{"formula": "monoclinic Nb6C5", "sg": "C2/m", "case": "Na substituting for Nb (site 1 of 2), 1 in 18", "xc": "r2SCAN+SOC", "electronic density of states near the Fermi level (within about 0.4 eV) [states/eV per atom]": 0.290}
{"formula": "Na4 O5 U1", "sg": "No. 87", "case": "(0 0 1) slab, 9.2-Å-thick slab", "xc": "DFT-PBEsol", "IP [eV]": 4.09}
{"formula": "La5 P1 Sb4", "sg": "No. 139", "xc": "r2SCAN+D4", "E_f [eV per atom]": -1.55}
{"formula": "full-Heusler Co2FeAl", "case": "Li-on-Fe substitution, 1 of 8 replaced", "xc": "DFT (LDA)", "electronic density of states near the Fermi level (within about 0.4 eV) [states/eV per atom]": 0.607, "spin polarization around the Fermi energy [%]": -16.87, "net spin magnetisation per cell [μ_B]": 32.6, "highest spin moment of any atom [μ_B]": 2.636}
{"formula": "Ge4 S1 Se4 Te3", "sg": "No. 1", "xc": "rev-vdW-DF2", "harmonic mean of the directional hole effective masses [m_0]": 1.307}
{"formula": "Ca2Rh", "sg": "I4/mcm", "case": "neutral Ca vacancy, 24-atom cell", "xc": "DFT-PBEsol", "electronic density of states near the Fermi level (within about 0.4 eV) [states/eV per atom]": 0.626}
{"formula": "Cu2 Pt1 Ru1 Zn1", "sg": "No. 5", "xc": "DFT-PBEsol", "bulk modulus B [GPa]": 206}
{"formula": "Cl3 Rb1", "sg": "No. 2", "case": "(1 0 0) slab, 16.5-Å-thick slab", "xc": "hybrid DFT (HSE06)", "calculated lowest direct band-gap energy E_dir [eV]": 3.813}
{"formula": "Ag1 Au1 Ca1 Sr1", "sg": "No. 216", "xc": "MS0", "remark": "doubtful: it includes the strain energy of another functional's geometry", "E_f [eV per atom]": -0.49}
{"formula": "Ge1 In4 Pb3 Te4", "sg": "No. 6", "xc": "DFT (LDA)", "remark": "doubtful: it includes the strain energy of another functional's geometry", "E_f [eV per atom]": -0.06}
{"formula": "Mo1 Ta3 W2", "sg": "No. 65", "case": "(0 1 0) slab, 6.8-Å-thick slab", "xc": "DFT (r2SCAN)", "electronic density of states near the Fermi level (within about 0.2 eV) [states/eV per atom]": 0.960}
{"formula": "Ge4 Sn1", "sg": "No. 8", "case": "Al-on-Sn substitution (site 1 of 2), 1 of 6 replaced", "xc": "DFT (r2SCAN)", "a [Å]": 13.66, "lattice parameter b [Å]": 4.105, "c-axis length [Å]": 10.13, "⟨d_NN⟩ (dopant site, 4-fold coordination) [Å]": 2.482, "per-atom volume change ΔV/V_0 [%]": -1.436}
{"formula": "Se4 Sn5", "sg": "No. 14", "case": "(0 1 0) slab, 5.7-Å-thick slab", "xc": "DFT (LDA)", "remark": "doubtful", "work function Φ [eV]": 4.67}
{"formula": "BaPdAlSi2", "sg": "I-4m2", "case": "K substituting for Ba, 1 in 5", "xc": "MACE-MPA-0 (machine-learned potential)", "energy of substitution [eV]": 1.43}
{"formula": "Au1 Cu1 Sn1", "sg": "No. 216", "xc": "PET-MAD-S 1.6 (machine-learned potential)", "minimum optical phonon frequency ω_min at the Γ point (imaginary modes negative) [cm⁻¹]": 94.32}
{"formula": "Ca2Rh3AlSi4", "sg": "P-4m2", "case": "neutral Ca interstitial, 30-atom cell, from the pure elements", "xc": "DFT (LDA)", "remark": "doubtful: it includes the strain energy of another functional's geometry", "formation energy E_f [eV]": 2.13}
{"formula": "As4 Hf3 Ni4", "sg": "No. 1", "case": "Sn-on-As substitution (site 1 of 4), 1 of 12 replaced", "xc": "HISS", "electronic density of states near the Fermi level (within about 0.4 eV) [states/eV per atom]": 0.165}
{"formula": "Bi1 Sc1 Te3", "sg": "No. 160", "case": "nanosheet, 2L", "xc": "HSE06+D3", "calculated lowest direct band-gap energy E_dir [eV]": 0.386}
{"formula": "Hg3 Se1 Te4 Zn2", "sg": "No. 44", "xc": "DFT-PBEsol", "cell volume per atom [Å3/atom]": 30.5}
{"formula": "Hf2ZrS3Se3", "sg": "R3", "xc": "DFT (LDA)", "remark": "doubtful: the gap is so narrow that the bands may be inverted", "harmonic mean of the directional hole effective masses [m_0]": 0.284}
{"formula": "K3TaSe2Po2", "sg": "Fmm2", "case": "W substituting for Ta, 1 in 4", "xc": "DFT (r2SCAN)", "energy of substitution [eV]": 2.30}
{"formula": "Ga1 Pt2 Y1", "sg": "No. 194", "case": "(11-20) slab, 10.8-Å-thick slab", "xc": "hybrid DFT (HSE06)", "calculated E_gap [eV]": 0.00}
{"formula": "RbAgO2", "sg": "Cmcm", "case": "(100) surface, 7.0 Å film", "xc": "DFT (LDA)", "electron affinity χ [eV]": 3.82}
{"formula": "Ge1 Li2 Pb1 Se4", "sg": "No. 121", "case": "(1 0 0) slab, 6.8-Å-thick slab", "xc": "GW (G0W0 from r2SCAN)", "calculated E_gap [eV]": 3.04}